{"formula": "orthorhombic MnZrSi", "sg": "Pnma", "xc": "DFT (r2SCAN)", "root-mean-square displacement of Zr along one axis at 298 K [Å]": 0.060, "root-mean-square displacement of Mn along one axis at 298 K [Å]": 0.067, "root-mean-square displacement of Si along one axis at 298 K [Å]": 0.067}